Computed values

With HSE06 hybrid DFT, we obtain for PdMgF6 in R-3 a theoretical electronic band gap of 4.1 eV. Calculations on Tl2CdPbBr6 in R3 (on the lattice of Tl2SrPbBr6) with DD-PBE0 yield a theoretical electronic band gap of 3.7 eV. With GLLB-SC, we obtain for Rb2KInBr4 in No. 10 (+2% [001] uniaxial strain) a theoretical electronic band gap of 5.3 eV. Calculations on Cs2NaLuBr6 in No. 225 (lattice fixed to that of Cs2NaLuCl6) with RS-DDH yield a theoretical electronic band gap of 6.7 eV.